Calculated properties

compound  symmetry  case  method  result
Lu15ScO24  C2  -  r2SCAN meta-GGA  centre of the most intense infrared absorption band 285 cm⁻¹; intensity of the strongest infrared line 4073 km/mol; total infrared intensity 30204 km/mol; highest LO frequency of the IR-active modes 631 cm⁻¹
Zn2Ge2AsP3  C2  electrons  r2SCAN+SOC  Seebeck coefficient S at T = 600 K and doping concentration 1e+18 cm⁻³ -640 uV/K; Seebeck coefficient S at T = 600 K and doping concentration 1e+19 cm⁻³ -443 uV/K; Seebeck coefficient S at T = 600 K and doping concentration 1e+20 cm⁻³ -253 uV/K; Seebeck coefficient S at T = 600 K and doping concentration 1e+21 cm⁻³ -106 uV/K
C₂H₆BiN₉OS  #2  p-type carriers  HSE06+SOC  Seebeck coefficient S at T = 900 K and doping concentration 1e+18 cm⁻³ 737 uV/K; Seebeck coefficient S at T = 900 K and doping concentration 1e+19 cm⁻³ 539 uV/K; Seebeck coefficient S at T = 900 K and doping concentration 1e+20 cm⁻³ 340 uV/K; Seebeck coefficient S at T = 900 K and doping concentration 1e+21 cm⁻³ 139 uV/K
BaSi  Cmcm  -  r2SCAN meta-GGA  r.m.s. band velocity at the Fermi level 0.36 ×10⁶ m/s; electronic density of states N(E_F) for both spin directions 0.26 per eV per atom; electron-phonon coupling strength 0.16; transport EPC parameter 0.19; phonon energy at 50% of the integrated transport EPC strength λ_tr 20 meV; median phonon energy weighted by contribution to the resistivity at 77 K 11 meV